{"formula": "product state of O-H* + Ru(EtCp)(dmpd) → O-Ru(EtCp)* + Hdmpd on a-HfO₂ at 6.7 OH nm⁻²", "case": "reaction Ru(EtCp)* + H2 → RuH* + EtCpH, cell footprint 1.19 nm², gas pressure set to 10 Pa", "xc": "transition-state theory on HSE06-D3(BJ)//r2SCAN+rVV10", "remark": "not checked against measurements; from a constrained structure, not a true saddle; one patch of a glass that a learned potential made; the reference surface relaxed to a lower form; with estimated vibrations", "k_B T² d ln k/dT for the reaction from the adsorbed state at 250 °C [eV]": 0.74, "lg(k/s⁻¹) for the reaction starting from the adsorbed state, 250 °C": 5.7, "log10 of the reaction probability per impingement at T = 250 °C": -28.4}
{"formula": "bare Cu(111) slab", "case": "reaction [C2H5O]* + HfCl4 → Cl* + [C2H5O]HfCl3 at a full inhibitor layer of ethanol (bound by EtOH → C2H5O* + ½ H2; 4.7 per nm²), cell footprint 1.48 nm², gas pressure set to 10 Pa", "xc": "transition-state theory on r2SCAN+rVV10", "remark": "not checked against measurements; a lower path may exist; from a constrained structure, not a true saddle; the top may be a constrained point on the way into the layer; with estimated vibrations", "log10 of the site-normalized net reaction rate in s⁻¹ at 150 °C, with competing channels neglected": -0.2, "log10 of the site-normalized net reaction rate in s⁻¹ at 250 °C, with competing channels neglected": -0.1, "log10 of the site-normalized net reaction rate in s⁻¹ at 350 °C, with competing channels neglected": -0.1}
{"formula": "bare Ru(0001)", "case": "reaction Ru(tmm)(CO)3 → Ru(tmm)(CO)3* (between the inhibitors; Ru(tmm)(CO)3 = tricarbonyl(trimethylenemethane)ruthenium) at a full inhibitor layer of (dimethylamino)dimethyl(octyl)silane (bound by SiMe2(nOct)(NMe2) → SiC12H28N* + ½ H2; 1.9 per nm²), less one molecule per cell,, 1.57 nm² cell", "xc": "rev-vdW-DF2//r2SCAN+rVV10", "remark": "not checked against measurements; the reference layer relaxed to a lower form; the top may be a constrained point on the way into the layer", "saddle-point energy relative to the isolated reactants [eV]": -0.10, "ΔE‡ (from the adsorbed state) [eV]": 0.25}
{"formula": "a-Al₂O₃ with 7.2 F/nm²", "case": "HfCl4 adsorbed on a full inhibitor layer of aniline (bound by aniline → aniline*; 0.9 per nm²), cell footprint 1.11 nm², gas pressure set to 10 Pa", "xc": "transition-state theory on optB88-vdW//r2SCAN+rVV10", "remark": "not checked against measurements; one patch of a glass that a learned potential made; the slab has a lower form; with estimated vibrations", "common logarithm of the fraction of sites occupied by the intact molecule at equilibrium at 250 °C, disregarding reactions": -1.6}
{"formula": "amorphous Si2N2O with 1.7 NH2, 3.4 OH and 3.4 NH per nm²", "case": "bis(ethylcyclopentadienyl)ruthenium adsorbed on a full inhibitor layer of (dimethylamino)trimethylsilane (bound by SiMe3(NMe2) + H* → SiC3H9* + C2H7N; 2.5 per nm²), 1.18 nm² cell", "xc": "optB88-vdW//r2SCAN+rVV10", "remark": "not checked against measurements; one patch of a glass that a learned potential made; the slab has a lower form", "ΔE_ads for the molecularly adsorbed state (negative = stable) [eV]": -0.88}
{"formula": "β-Si₃N₄(0001) surface terminated with 6.0 Si-H and 6.0 NH groups per nm²", "case": "reaction Ru(dmbd)(CO)3 → Ru(dmbd)(CO)2* + CO (Ru(dmbd)(CO)3 = tricarbonyl(2,3-dimethylbutadiene)ruthenium), cell footprint 1.50 nm², gas pressure set to 10 Pa", "xc": "transition-state theory on optB88-vdW//r2SCAN+rVV10", "remark": "r2SCAN+rVV10 missed its lab check on sticking probabilities", "log10 of the site-normalized net reaction rate in s⁻¹ at 150 °C, with competing channels neglected": -17.8, "log10 of the site-normalized net reaction rate in s⁻¹ at 250 °C, with competing channels neglected": -14.4, "log10 of the site-normalized net reaction rate in s⁻¹ at 350 °C, with competing channels neglected": -12.1, "log10 of the site-normalized net reaction rate in s⁻¹ at 450 °C, with competing channels neglected": -10.3}
{"formula": "amorphous RuO₂ film on Ru(0001) bearing 3.8 OH/nm² (model of the native oxide on Ru)", "case": "reaction C6H6N* + H2O → aniline + OH* at a full inhibitor layer of aniline (bound by aniline + OH* → C6H6N* + H2O; 3.8 per nm²), 1.57 nm² surface unit cell", "xc": "optB88-vdW//r2SCAN+rVV10", "remark": "r2SCAN+rVV10 missed its lab check on layers' densities and losses; a higher saddle may lie on the way; its electronic state is in doubt; one patch of a glass that a learned potential made", "ΔE‡ (from the adsorbed state) [eV]": 1.27, "saddle-point energy relative to the isolated reactants [eV]": 0.19}
{"formula": "Cl-capped silicon (100)-(2×1) surface, one Cl on each atom of the dimers", "case": "reaction Cl* + HfCp(NMe2)3 → NMe2* + Hf(C5H5)Cl(NMe2)2 (HfCp(NMe2)3 = (cyclopentadienyl)tris(dimethylamido)hafnium), 1.18 nm² surface unit cell", "xc": "optB88-vdW//r2SCAN+rVV10", "remark": "not checked against measurements", "adsorbed-product state energy with respect to the isolated reactants [eV]": -1.47, "net reaction energy with reactants and products at infinite separation [eV]": -0.85, "desorption energy of the gaseous by-product [eV]": 0.62}
{"formula": "wurtzite CoO(0001) with 5.7 bridging OH per nm² (a model of cobalt's native oxide)", "case": "reaction O-H* + Ru(tmm)(CO)3 → O-Ru(CO)3(tmm·H)* (Ru(tmm)(CO)3 = tricarbonyl(trimethylenemethane)ruthenium) at a full inhibitor layer of aniline (bound by aniline + OH* → C6H6N* + H2O; 3.6 per nm²), less one molecule per cell,, 1.40 nm² cell", "xc": "HSE06-D3(BJ)//r2SCAN+rVV10", "remark": "not checked against measurements; other bonds change too", "adsorbed-product state energy with respect to the isolated reactants [eV]": 0.06}
{"formula": "bare Co(0001) slab", "case": "H2 adsorbed on a full inhibitor layer of acetic acid (bound by AcOH → C2H3O2* + ½ H2; 6.8 per nm²), cell footprint 1.47 nm², gas pressure set to 10 Pa", "xc": "transition-state theory on optB88-vdW//r2SCAN+rVV10", "remark": "r2SCAN+rVV10 missed its lab check on layers' densities and losses; includes a rearrangement of the surface", "common logarithm of the fraction of sites occupied by the intact molecule at equilibrium at 250 °C, disregarding reactions": -12.5}
{"formula": "bare W(110) slab", "case": "reaction Hf(NMe2)4 → Hf(NMe2)3* + NMe2* (Hf(NMe2)4 = tetrakis(dimethylamido)hafnium) at a full inhibitor layer of butanethiol (bound by BuSH → C4H9S* + ½ H2; 6.1 per nm²), less one molecule per cell,, cell footprint 1.48 nm², gas pressure set to 10 Pa", "xc": "transition-state theory on optB88-vdW//r2SCAN+rVV10", "remark": "not checked against measurements; from a constrained structure, not a true saddle; the final products' energy is unknown; the reference layer relaxed to a lower form; with estimated vibrations", "log10 of the site-normalized net reaction rate in s⁻¹ at 150 °C, with competing channels neglected": -61.5, "log10 of the site-normalized net reaction rate in s⁻¹ at 250 °C, with competing channels neglected": -51.1, "log10 of the site-normalized net reaction rate in s⁻¹ at 350 °C, with competing channels neglected": -44.0}
{"formula": "clean distorted cubic-phase TaN(100)", "case": "HfCl4 adsorbed on a full inhibitor layer of aniline (bound by aniline → C6H6N* + ½ H2; 3.9 per nm²), less one molecule per cell,, 1.54 nm² surface unit cell", "xc": "r2SCAN+rVV10", "remark": "not checked against measurements; its electronic state is in doubt; the ideal slab's distortion is peculiar to this cell", "ΔE_ads for the molecularly adsorbed state (negative = stable) [eV]": -3.04}
{"formula": "pristine (100) surface of TiN", "case": "reaction Mo(CO)6 → Mo(CO)5* + CO* at a full inhibitor layer of methanesulfonic acid (bound by MeSO3H → CH3SO3* + ½ H2; 5.6 per nm²), cell footprint 1.78 nm², gas pressure set to 10 Pa", "xc": "transition-state theory on r2SCAN+rVV10", "remark": "not checked against measurements; from a constrained structure, not a true saddle; its electronic state is in doubt; the final products' energy is unknown; with estimated vibrations", "log10 of the site-normalized net reaction rate in s⁻¹ at 150 °C, with competing channels neglected": -79.6, "log10 of the site-normalized net reaction rate in s⁻¹ at 250 °C, with competing channels neglected": -64.8, "log10 of the site-normalized net reaction rate in s⁻¹ at 350 °C, with competing channels neglected": -54.6}
{"formula": "H-capped germanium (100)-(2×1) surface, one H on each atom of the dimers", "case": "reaction Ge-H* + SiHCl3 → Ge-SiHCl2* + HCl, 1.28 nm² surface unit cell", "xc": "optB88-vdW//r2SCAN+rVV10", "remark": "not checked against measurements", "adsorbed-product state energy with respect to the isolated reactants [eV]": 0.07, "net reaction energy with reactants and products at infinite separation [eV]": 0.31, "desorption energy of the gaseous by-product [eV]": 0.23}
{"formula": "amorphous SiO₂ with 4.1×10¹⁴ OH/cm²", "case": "reaction O-H* + MoO2Cl2 → O-MoO2Cl* + HCl at a full inhibitor layer of (dimethylamino)dimethyl(3,3,3-trifluoropropyl)silane (bound by SiMe2(C2H4CF3)(NMe2) + H* → SiC5H10F3* + C2H7N; 2.1 per nm²), 1.45 nm² surface unit cell", "xc": "r2SCAN+rVV10", "remark": "not checked against measurements; one patch of a glass that a learned potential made; the slab has a lower form", "adsorbed-product state energy with respect to the isolated reactants [eV]": 0.15, "net reaction energy with reactants and products at infinite separation [eV]": 0.49}
{"formula": "amorphous WO3 with 4.1 OH per nm² (a model of tungsten's native oxide), carrying the product of Ru(PhEt)(Et-chd) → Ru(PhEt)* + Et-chd", "case": "reaction Ru(PhEt)* + H2 → Ru(H2)* + PhEt, 1.46 nm² cell", "xc": "optB88-vdW//r2SCAN+rVV10", "remark": "not checked against measurements; a lower path may exist; a spin crossing wasn't calculated; its electronic state is in doubt; one patch of a glass that a learned potential made; the precursor's own reaction is doubtful; the products lie above the transition state; the saddle covers only an earlier part of the step", "ΔE‡ (from the adsorbed state) [eV]": 0.50, "saddle-point energy relative to the isolated reactants [eV]": 0.36}
{"formula": "bare Mo(110)", "case": "tris(tert-butoxy)(hydroxy)silane adsorbed on a full inhibitor layer of (dimethylamino)trimethylsilane (bound by SiMe3(NMe2) → SiC5H14N* + ½ H2; 2.0 per nm²), less one molecule per cell,, 1.54 nm² cell", "xc": "rev-vdW-DF2//r2SCAN+rVV10", "remark": "not checked against measurements", "ΔE_ads for the molecularly adsorbed state (negative = stable) [eV]": -1.02}
{"formula": "hydroxylated wurtzite ZnO(0001), with 5.6 bridging OH per nm²", "case": "reaction MoO2Cl2 → MoO2Cl* + Cl* at a full inhibitor layer of aniline (bound by aniline + OH* → C6H6N* + H2O; 4.9 per nm²), 1.44 nm² cell", "xc": "optB88-vdW//r2SCAN+rVV10", "remark": "not checked against measurements; a surface atom is drawn up, over an unknown barrier; the polar slab has an unscreened field", "adsorbed-product state energy with respect to the isolated reactants [eV]": 0.50}
{"formula": "hydroxylated monoclinic ZrO₂(-111) with 4.5 bridging OH nm⁻²", "case": "reaction O-H* + Zr(NMe2)4 → O-Zr(NMe2)3* + HNMe2 (Zr(NMe2)4 = tetrakis(dimethylamido)zirconium) at a full inhibitor layer of aniline (bound by aniline + OH* → C6H6N* + H2O; 2.3 per nm²), less one molecule per cell,, 1.33 nm² surface unit cell", "xc": "HSE06-D3(BJ)//r2SCAN+rVV10", "remark": "not checked against measurements; other bonds change too", "saddle-point energy relative to the isolated reactants [eV]": -2.29, "ΔE‡ (from the adsorbed state) [eV]": 0.03, "increase in TS energy caused by the inhibitor, relative to the uninhibited surface, each at its best site [eV]": 0.51, "adsorbed-product state energy with respect to the isolated reactants [eV]": -2.45, "net reaction energy with reactants and products at infinite separation [eV]": -2.57}
{"formula": "amorphous MoO3 with 4.1 OH per nm² (a model of molybdenum's native oxide), carrying the product of O-H* + MoO2Br2 → O-MoO2Br* + HBr", "case": "H2 adsorbed, 1.46 nm² cell", "xc": "transition-state theory on optB88-vdW//r2SCAN+rVV10", "remark": "not checked against measurements; one patch of a glass that a learned potential made; the precursor's own reaction is doubtful", "k_B T² d ln k_des/dT for molecular desorption at 250 °C [eV]": 0.01, "base-10 logarithm of the rate constant for desorption of the intact molecule in s⁻¹ at 150 °C": 12.0, "base-10 logarithm of the rate constant for desorption of the intact molecule in s⁻¹ at 250 °C": 12.0, "base-10 logarithm of the rate constant for desorption of the intact molecule in s⁻¹ at 350 °C": 12.0, "base-10 logarithm of the rate constant for desorption of the intact molecule in s⁻¹ at 450 °C": 12.0}